With DFT-r2SCAN, we obtain for Nb2Ta2KO6 (space group P4/mmm) a K_0 of 214 GPa.
With DFT-r2SCAN, we obtain for CrFe4LaSr4O15 (space group Cm) a heat of formation of -2.47 eV atom⁻¹.
With r2SCAN+rVV10, we obtain for a (103)-oriented NiDy2Sb4 surface (space group P-4m2) (non-spin-polarized) a surface formation energy of 1.12 J m⁻².
With DFT-r2SCAN, we obtain for Heusler AlZrPd2 (space group Fm-3m) a density of 8.30 g/cm3, an energy relative to competing phases of 27 meV/atom, a cohesive energy (E_coh) of 5.20 eV atom⁻¹ and a density of states at the Fermi energy of 0.64 per eV per atom.
Calculations on SnCdAg2SeS3 (space group Cm) with a search for surface states (r2SCAN+rVV10) (remark: may differ on a face or cut of like energy; a learned potential puts a cut that couldn't be used 0.15 J/m² lower) yield a calculated E_g(surface, semilocal) of 0.47 eV.
With DFT-r2SCAN, we obtain for ReW7Y16O48 (space group P1) (remark: the magnetic order is undecided) a maximum on-site magnetic moment of 0.40 Bohr magnetons, a J_s of 0.01 T and a FM stabilisation energy against the most favourable competing order of 0.0 meV per magnetic atom.
Calculations on Sn8CuGe15O48 (space group P1) with DFT-r2SCAN yield an atomic volume of 13.3 Å3/atom.
With DFT-r2SCAN, we obtain for Bi5Pt2 (space group C2/c) an atomic volume of 27.5 Å3/atom.
With DFT-r2SCAN, we obtain for Al11Mg17Si (space group Cm) a K_0 of 54 GPa.
Calculations on a dilute Mo impurity in AlZr3C (space group Cmcm) with DFT-r2SCAN yield a solution energy of Mo relative to its pure element of 0.79 eV, a heat of solution of molybdenum at its solubility limit of 0.97 eV and a misfit volume of Mo of -3.1 Å³.
With DFT-r2SCAN, we obtain for a (103)-oriented BeZn3O4 surface (space group I-42m) a surface formation energy of 1.46 J m⁻².
Calculations on AgKCO3 (space group Ibca) with DFT-HSE06 yield a calculated band gap of 3.81 eV.
With DFT-r2SCAN, we obtain for PdMgTe (space group Pnma) a K_0 of 61 GPa.
With the study of a defect (r2SCAN+rVV10, against HSE06's band edges, with one trapped carrier's self-interaction removed), we obtain for K on Ra's site in Ra4GeSiS8 (space group Pmc21) an E_peak of the acceptor emission of 2.12 eV and an energy of formation of the defect with the Fermi energy at the gap centre, in the growth limit that favours it of -0.33 eV.
Calculations on a (201)-oriented Sc4Te4Se surface (space group C2/m) with DFT-r2SCAN yield an E_vac − E_F of 4.00 eV.
Calculations on Fe2SmSiC (space group Cmcm) with DFT-r2SCAN (remark: 4f moments left out) yield a net magnetization of 0.00 Bohr magnetons per atom.
With DFT-r2SCAN, we obtain for a (10-11)-oriented hexagonal Pd2Ge surface a surface formation energy of 1.37 J m⁻².
With r2SCANh, we obtain for MgBe8Cd7Ge16P32 (space group I-4) a net magnetization of 0.00 Bohr magnetons per atom.
Calculations on a neutral N monovacancy (VN) in Ta2LaSrO3N3 (space group Pc) (at the N-rich extreme) with DFT-r2SCAN yield an E_f of 3.50 eV.
With DFT-HSE06, we obtain for SnInBaH (space group P3m1) a calculated min. direct gap of 0.84 eV, a calculated band gap with SOC of 0.64 eV, a density of 5.78 g/cm3 and an energy relative to competing phases of -27 meV/atom.
With the study of a defect (r2SCAN, against HSE06's band edges), we obtain for S in an interstitial position (S_i) in ordered Ga0.75Al0.25P (space group I-42m) an energy of formation of the defect with the Fermi energy at the gap centre, in the growth limit that favours it of 3.27 eV and an interstitial formation energy at mid-gap (elemental reference) of 2.19 eV.
With DFT-r2SCAN, we obtain for Be in an interstitial position (Be_i) in orthorhombic Zr3N4 a change in cell volume induced by one extra beryllium atom of 6.0 Å³ and a Be-induced change in net cell magnetic moment (one atom added) of 0.00 Bohr magnetons.
With DFT-r2SCAN, we obtain for BaSr3O4 (space group Pm-3m) an atomic volume of 18.3 Å3/atom.
Calculations on HoTe3 (space group Cmcm) with r2SCAN+rVV10, from the Fermi surface yield a mean plasma energy ħω_p of 6.04 eV.